Simulation summary

formula; symmetry; case; functional; remark; result
cubic ordered Na2Se0.25S0.75; Pm-3m, no. 221; -; r²SCAN; -; mean electron effective mass 0.30 m_e
monoclinic Sr3CdGe4Si; Cm, no. 8; -; BLYP; -; density of states within about 0.4 eV of the Fermi level 0.239 states/eV per atom
HfVSe2Te2; Pm; sheet, 1 layer; PET-OMat-S (machine-learned potential); doubtful: it includes the strain energy of another functional's geometry; formation energy -0.77 eV/atom
stannite-type Cu2FeSnSe4; -; neutral interstitial C atom, 32-atom cell, from the pure elements; r²SCAN; -; formation energy 3.63 eV
orthorhombic Ta2O5(010) surface; Cmmm, no. 65; 19.7 Å film; PET-OMAD-S (machine-learned potential); -; surface energy 0.76 J/m2
S-phase MgCuAl2(001) surface; -; 10.7 Å film; LDA; doubtful: it includes the strain energy of another functional's geometry; surface energy 1.71 J/m2
hexagonal LaThRu6B4; P6/mmm, no. 191; -; r²SCAN; -; elastic Debye temperature 440.1 K
BaSr2Ti3O9; P-3m1; Cl substituting for O (site 2 of 2), 1 in 18; MACE-MPA-0 (machine-learned potential); -; substitution energy 2.72 eV
trigonal CdZrSb2; P3m1, no. 156; -; PBE; -; formation energy -0.12 eV/atom
monoclinic ordered Si0.875Ge0.125; Cm, no. 8; -; GFN1-xTB (tight binding); -; volume 22.3 Å³/atom
L10 PdNi; P4/mmm; -; RPBE; -; lowest optical phonon at the zone centre (negative if imaginary) 173.8 cm⁻¹
tetragonal Fe5Co4Ni; P4/mmm, no. 123; Fe-site Cu (next to 8 Co), 10% Cu; PBEsol; -; "density of states within about 0.4 eV of the Fermi level 0.843 states/eV per atom; spin polarisation near the Fermi level -57.01 %; net spin moment of the cell 38.73 μB; largest spin moment on one atom 2.688 μB"
rhombohedral TaNbCN(11-20) surface; R3m, no. 160; 4.7 Å film; PBE; -; surface energy 2.79 J/m2
MgPb3; P-6m2; (11-20) surface, 7.0 Å film; optB88-vdW; doubtful; density of states within about 0.2 eV of the Fermi level 0.488 states/eV per atom
trigonal ordered Mg0.5Cd0.5Te; P3m1, no. 156; -; HSE06@PBE; -; calculated band gap 2.11 eV
InGa2Al2N5; Cm; -; PBEsol; -; "lattice constant a 16.76 Å; lattice constant b 3.204 Å; lattice constant c 4.530 Å"